DFT results

| formula | symmetry | method | largest site-resolved magnetic moment [Bohr magnetons] | saturation magnetisation μ_0M_s [T] | magnitude of the spin polarisation of the Fermi-level density of states [%] | min(E_non-FM) − EFM [meV per magnetic atom] |
|---|---|---|---|---|---|---|
| FeCo6Al5 | No. 65 | r2SCAN | 3.03 | 0.00 | 0.00 | -13 |